thermal ALD of Cu on the (111) surface of Cu with an Cu(P(CH3)3)(acac) pulse then a (CH3)2NNH2 pulse, doses: 10 Pa for 2 s then 100 Pa for 10 s, with 5 s purges, acac: acetylacetonate by a mean-field microkinetic model on optB88-vdW//rev-vdW-DF2 (worse than guessing on published processes) (remark: this model missed its lab check; the model has no sink for the precursor's carbon, so any that stays limits growth; saturation is unsure, as dense layers rebuild the surface; unlimited, CVD-like growth from an endless supply of gas, with solid C favoured) => net GPC (Cu, 400 °C) 100 atoms/nm²